Simulation summary

We ran CCSD(T)//ωB97X-D3(BJ) on the gas-phase dissociation SbFCl2 → SbFCl + Cl (remark: not checked against measurements) and found that its ΔE_diss(0 K) is 3.48 eV.

We ran CCSD(T)//ωB97X-D3(BJ) on H atom loss from gaseous TaH3 to form TaH2 (remark: not checked against measurements; a ground state's spin is unsure) and found that its ΔE_diss(0 K) is 3.20 eV.

We ran CCSD(T)//ωB97X-D3(BJ) on O atom loss from gaseous CrO2(OH) to form CrO(OH) (remark: not checked against measurements; some of this molecule's thresholds have a large triples correction; spin-contaminated) and found that its ΔE_diss(0 K) is 4.98 eV.

When the gas-phase dissociation SbS2 → SbS + S is calculated with CCSD(T)//ωB97X-D3(BJ) (remark: not checked against measurements), the ΔE_diss(0 K) is 2.36 eV.

When the gas-phase dissociation (SiMeCl2)2 → CH3SiCl2SiCl2CH2 + H (parent molecule: 1,1,2,2-tetrachloro-1,2-dimethyldisilane) is calculated with ωB97M-V//ωB97X-D3(BJ) (remark: not checked against measurements), the ΔE_diss(0 K) is 4.34 eV.

When the gas-phase dissociation AsMe3 → AsMe2 + CH3 is calculated with ωB97M-V//ωB97X-D3(BJ) (remark: not checked against measurements), the ΔE_diss(0 K) is 2.74 eV.

We ran ωB97M-V//ωB97X-D3(BJ) on the gas-phase dissociation Hmmp → CH3OCHC(CH3)2OH + H (parent molecule: 1-methoxy-2-methyl-2-propanol) (remark: not checked against measurements) and found that its ΔE_diss(0 K) is 4.07 eV.

When the dissociation of gaseous IrBr(CO) into IrBr and CO is calculated with ωB97M-V//ωB97X-D3(BJ) (remark: not checked against measurements), the ΔE_diss(0 K) is 2.33 eV.

We ran ωB97M-V//ωB97X-D3(BJ) on the dissociation of gaseous AlH2(SH) into AlH2 and SH (remark: not checked against measurements) and found that its ΔE_diss(0 K) is 4.18 eV.

We ran B2GP-PLYP-D3(BJ)//ωB97X-D3(BJ) on the gas-phase dissociation Mo(iPrCp)2H2 → Mo(iPrCp)H2 + iPrCp (remark: not checked against measurements) and found that its ΔE_diss(0 K) is 5.54 eV.

When the gas-phase dissociation Ga(hfac) → Ga + hfac (hfac: hexafluoroacetylacetonato) is calculated with r2SCAN-D4//ωB97X-D3(BJ) (remark: not checked against measurements), the ΔE_diss(0 K) is 4.61 eV.

We ran r2SCAN-D4//ωB97X-D3(BJ) on the gas-phase dissociation SiH(NHMe) → SiH + NHMe (remark: not checked against measurements) and found that its ΔE_diss(0 K) is 4.12 eV.